Q: What does GGA-PBEsol give for IrTa (I41/amd, tetragonal)?
A: The E_form is -0.51 eV/atom.

Task: estimate the HSE06 hybrid DFT result for a cobalt-for-nickel substitution (CoNi) in Cu2NiO4 (Fddd, orthorhombic) (on 1 of 4 sublattice sites) (remark: doubtful: it includes the strain energy of another functional's geometry).
Answer: energy of substitution -1.11 eV

Q: What does HSE06 hybrid DFT give for Zr substituting for Nb in Nb3In (Pm-3n) (1 in 24)?
A: The average DOS within approximately ±0.4 eV of the Fermi level is 0.938 states/eV per atom.

Q: What does DFT-LDA give for Al3Ga2Mg2 (C2/m, monoclinic)?
A: The average DOS within approximately ±0.4 eV of the Fermi level is 0.312 states/eV per atom.

Task: estimate the N12 result for InRhRuTi (F-43m, cubic) (remark: doubtful: it includes the strain energy of another functional's geometry).
Answer: E_form -0.59 eV/atom

Task: estimate the DFT-LDA result for a neutral phosphorus monovacancy (VP) (site 3 of 7) in AlGa2In4P7 (R3m, rhombohedral) (calculated in a cell of 42 atoms) (remark: doubtful).
Answer: net spin magnetic moment per cell 0.495 μB and maximum local spin moment 0.036 μB

Q: What does HSE06 hybrid DFT give for As4Ba2In2Sr (C2/m, monoclinic)?
A: The atomic volume is 30.3 Å3/atom.

Task: estimate the HSE06 hybrid DFT result for a neutral Sb vacancy (next to 10 Ti) in Ti10PdSb5 (C2) (32-atom cell).
Answer: average DOS within approximately ±0.4 eV of the Fermi level 0.630 states/eV per atom